First-principles data

With r2SCAN+rVV10, we obtain for Rb4Ag3Sn14Sb6 (Pm-3, cubic) (no spin) a ρ of 5.61 g/cm^3, a cohesive energy of the solid of 3.05 eV/atom and a total DOS at the Fermi energy of 0.334 per eV per atom.
Calculations on Zn4GaAl (P6_3/mmc, hexagonal) with PBEsol yield a ρ of 6.54 g/cm^3 and a total DOS at the Fermi energy of 0.35 per eV per atom.
With r²SCAN, we obtain for CuAsCl (P-3m1, trigonal) an ε(0) of 8.6.
Calculations on Na2LiAlF6 (P2_1/c, monoclinic) with r2SCAN, of the electrons alone, at long wavelengths yield a n_max − n_min of 0.001 and a refr. index of 1.381.
With Boltzmann equation in PET-MAD (on a structure that the potential relaxed and DFT didn't), we obtain for MgP2O6 (P-31m, trigonal) (temperature: 300) a mean phonon thermal conductivity κph at 300 K from the Peierls-Boltzmann equation with a learned interatomic potential of 34.00 W/m·K, a largest principal value of the lattice thermal conductivity tensor at 300 K (machine learning interatomic potential, phonon BTE) of 43.80 W/m·K, a κL along the lowest-κ direction at 300 K (MLIP, BTE) of 14.2 W/m·K, a lattice thermal conductivity anisotropy ratio κ_max/κ_min at 300 K (BTE, machine-learned potential) of 3.08, an average isotopically pure lattice thermal conductivity at 300 K (BTE, machine-learning potential) of 34.70 W/m·K and a mean frequency-normalised phonon linewidth at 300 K from MLIP-based Boltzmann transport of 0.7 %.
With evGW0, we obtain for rocksalt BaTe a calculated bandgap of 3.20 eV.
With r2SCAN+rVV10, we obtain for LiAgBr2 (P4/mmm, tetragonal) a ρ of 5.05 g/cm^3 and a cohesive energy of the solid of 3.00 eV/atom.
With HSE06, we obtain for CsHTe (P4/nmm) a calculated smallest valence-to-conduction band separation at the same k-point of 2.69 eV.